Calculated properties

bare Pt(111), ordered monolayer of the carboxylic acid C7H5F9O2 (R-COOH → RCOO* + ½ H2, R = 1H,1H,2H,2H-perfluorohexyl), 3 molecules per nm², 1 per cell | rev-vdW-DF2 (remark: not checked against measurements) | reaction energy per molecule (from the uncoated surface and the gas, negative if favourable) -0.67 eV | reaction energy per area (from the uncoated surface and the gas, negative if favourable) -2.0 eV/nm² | work function of the uncoated surface 5.98 eV
bare rutile SnO2(110), ordered monolayer of the phosphonic acid C12H11O3P (R-PO(OH)2 → RPO3H* + H*, R = biphenyl-4-yl, H* on a surface anion), 4.66 molecules per nm², 2 per cell | BEEF-vdW on rev-vdW-DF2 geometries (remark: not checked against measurements; sensitive to the slab's thickness; not every molecule is bonded to the surface; protons moved, so the layer isn't quite the equation's product) | reaction energy per molecule (from the uncoated surface and the gas, negative if favourable) -2.35 eV